DFT results

[HSE06-D3(BJ)//r2SCAN+rVV10] non-crystalline HfO2 with 6.7 surface OH per nm², reaction O-H* + Hf(NMe2)4 → O-Hf(NMe2)3* + HNMe2 (first ligand exchange), 1.19 nm² surface cell (remark: not checked against measurements; one patch of a glass that a learned potential made): precursor-state adsorption energy before reaction (negative = bound) = -2.18 eV, reaction energy ΔE, separated reactants → separated products = -2.25 eV, reaction energy ΔE, separated reactants → separated products, at the most favorable site found = -2.51 eV, reaction energy from separated reactants to adsorbed products, before desorption = -3.16 eV, E_des of the gaseous product = 0.92 eV
[r2SCAN+rVV10] Cl-covered Si(001)-2×1, strained by −1.5% in its plane, reaction H2(g) + Cl* → H* + HCl(g) (exchange with a surface group; the two bonds swap partners) at a surface Si atom, 2.29 nm² cell (remark: not checked against measurements): precursor-state adsorption energy before reaction (negative = bound) = -0.03 eV, reaction energy ΔE, separated reactants → separated products = 0.76 eV, reaction energy from separated reactants to adsorbed products, before desorption = 0.62 eV, E_des of the gaseous product = 0.14 eV
[rev-vdW-DF2//r2SCAN+rVV10] a-SiO2, surface OH number density = 4.1 per nm², etch step (*O)2SiF2 + HF(g) → (*O)SiF3 + *OH (HF breaking the Si-O back bond, with a neighbouring group of the surface as the proton's relay), Si site, starting bonds (Å): F 1.58, F 1.58, O 1.59, O 1.61, cell 1.45 nm² (remark: not checked against measurements; one patch of a glass that a learned potential made; one site of one small amorphous model; the surface is metastable, as it has a lower form): adsorption energy of the unreacted molecule (negative = exothermic) = -0.58 eV
[ωB97M-V//r2SCAN+rVV10] β-phase Si3N4(0001) with surface group densities of 6.0 nm⁻² (NH2) and 6.0 nm⁻² (NH), reaction N-SiH3* + NH3 → N-SiH2(NH2)* + H2 (co-reactant's ligand exchange; following N-H* + SiH3(NiPr2) → N-SiH3* + HNiPr2; the grafted Si is bonded to one NH of the surface), 1.50 nm² surface cell (remark: not checked against measurements): precursor-state adsorption energy before reaction (negative = bound) = -0.25 eV, reaction energy ΔE, separated reactants → separated products = -0.48 eV, reaction energy from separated reactants to adsorbed products, before desorption = -0.55 eV, E_des of the gaseous product = 0.07 eV
[r2SCAN+rVV10] H-terminated Ge(111) (one H per surface Ge atom), etch step (*Ge)3GeH + HCl(g) → (*Ge)3GeCl + H2(g) (HCl replacing H), 1.25 nm² surface cell (remark: not checked against measurements): adsorption energy of the pre-reaction complex (negative if exothermic) = -0.13 eV, overall reaction energy (isolated reactants to isolated products) = -0.74 eV, reaction energy from separated reactants to adsorbed products = -0.77 eV, desorption energy of the gas-phase product = 0.03 eV
[r2SCAN+rVV10] Si(001)-(2×1):H with a single C atom directly beneath the reaction site, reaction SiH4(g) + H* → SiH3* + H2(g) (exchange with a surface group; the molecule's Si atom gives one of its own H atoms to the leaving group, and takes the surface's) at a surface Si atom, 2.36 nm² surface cell (remark: not checked against measurements): precursor-state adsorption energy before reaction (negative = bound) = -0.20 eV, reaction energy ΔE, separated reactants → separated products = -0.11 eV, reaction energy from separated reactants to adsorbed products, before desorption = -0.15 eV, E_des of the gaseous product = 0.04 eV
[RPBE//r2SCAN+rVV10] hydroxylated alpha-Al2O3 (0001) surface with 15.3 bridging OH groups per square nanometre, reaction O-H* + RuCp2 → O-Ru(C5H5)* + CpH (first ligand exchange), 1.37 nm² surface cell (remark: not checked against measurements): precursor-state adsorption energy before reaction (negative = bound) = 0.26 eV, reaction energy ΔE, separated reactants → separated products = 2.15 eV, reaction energy ΔE, separated reactants → separated products, at the most favorable site found = 1.90 eV, reaction energy from separated reactants to adsorbed products, before desorption = 3.93 eV
[ωB97M-V//r2SCAN+rVV10 with a CCSD(T) cluster correction] diamond(111), with one H on each top C atom, reaction C-H* + SiMe3(NMe2) → C-SiMe3* + HNMe2 (ligand exchange on a hydrogen-ended surface), 0.88 nm² cell (remark: not checked against measurements): precursor-state adsorption energy before reaction (negative = bound) = -0.60 eV, reaction energy ΔE, separated reactants → separated products = 1.28 eV, reaction energy from separated reactants to adsorbed products, before desorption = 0.86 eV, E_des of the gaseous product = 0.42 eV